{"compound": "MnTiF6", "space_group": "Fm-3m", "system": "(001) surface, 15.8 Å film", "method": "HSE", "CBM depth below vacuum [eV]": 4.48}